Simulation summary

| Compound | Symmetry | Case | experiment | Functional | Remark | Surface formation energy [J m⁻²] |
|---|---|---|---|---|---|---|
| Au4Cu | I4/mmm | (101) surface, 11.3 Å film | Cu0.2Au0.8 (alloy): mean surface energy 1.14 J/m² (1123 K) | r2SCAN+D4 | - | 1.44 |
| Br₃CsK₂ | Immm | (010)-oriented surface, 3.4 Å slab | - | GGA-PBEsol | - | 0.11 |
| ScPt2In | Fm-3m | (110) surface, 6.9 Å film | - | BLYP | doubtful: it includes the strain energy of another functional's geometry | 0.71 |
| PtSSn | Pca2₁ | (100)-oriented surface, 6.1 Å slab | - | MS0 | doubtful: it includes the strain energy of another functional's geometry | 0.62 |
| NbO₄Ti | I4₁md | (110)-oriented surface, 9.4 Å slab | - | DFT-LDA | doubtful: it includes the strain energy of another functional's geometry | 1.21 |
| AlCu₅Ni₂Pt₂ | C2 | (100)-oriented surface, 4.2 Å slab | - | HISS | doubtful: it includes the strain energy of another functional's geometry | 1.58 |
| YNiAl2 | Cmmm | (100) surface, 8.3 Å film | - | HSE | doubtful: it includes the strain energy of another functional's geometry | 1.59 |
| Au3Ag4 | C2/m | (100) surface, 12.3 Å film | - | r2SCAN+rVV10 | - | 1.36 |
| Sn3Se4 | C2/m | (110) surface, 11.5 Å film | - | MS-B86bl | doubtful: it includes the strain energy of another functional's geometry | 0.14 |
| AuY₃Zn₂ | P3̄m1 | (101̄0)-oriented surface, 13.0 Å slab | - | HSE | doubtful: it includes the strain energy of another functional's geometry | 1.25 |
| Ag₄Ge₂Sr | Cmmm | (100)-oriented surface, 4.4 Å slab | - | r²SCAN | - | 0.93 |
| Al₂Co₂Cu | I4/mmm | (110)-oriented surface, 6.0 Å slab | - | GGA-PBEsol | - | 1.80 |
| Co₂Ni₃Pt₅ | C2/m | (100)-oriented surface, 16.3 Å slab | - | GGA-PBEsol | - | 2.58 |
| TaTiW₂ | F4̄3m | (110)-oriented surface, 11.2 Å slab | - | EAM (force field) | - | 2.08 |
| CuGa₃Gd | I4mm | (100)-oriented surface, 8.2 Å slab | - | GGA-PBEsol | - | 1.29 |
| IrYb | Pm3̄m | (110)-oriented surface, 11.6 Å slab | - | N12 | - | 1.38 |
| Cu₂GeHgSe₂Te₂ | Fmm2 | (110)-oriented surface, 14.9 Å slab | - | GGA-PBEsol | - | 0.44 |
| FeMn₄Ni₄Pt | P4mm | (110)-oriented surface, 4.1 Å slab | - | PET-OMat-S (machine-learned potential) | - | 1.84 |
| Ni₃Ta₂ | P4/nmm | (100)-oriented surface, 7.8 Å slab | - | HSEsol | doubtful: it includes the strain energy of another functional's geometry | 3.38 |
| PtSn₄ | P4/nbm | (101)-oriented surface, 8.5 Å slab | - | DFT-LDA | doubtful: it includes the strain energy of another functional's geometry | 0.70 |
| NbW5Mo4 | P4/mmm | (110) surface, 6.7 Å film | - | GGA-PBEsol | - | 3.39 |
| GeSmTi | I4/mmm | (100)-oriented surface, 6.0 Å slab | - | PET-OMat-S (machine-learned potential) | - | 1.27 |
| InAl4P2As3 | Cm | (010) surface, 6.0 Å film | - | r2SCAN+D3(BJ) | doubtful: it includes the strain energy of another functional's geometry | 1.04 |
| GaI₄Na₃ | I4/mmm | (100)-oriented surface, 9.6 Å slab | - | r²SCAN | - | 0.12 |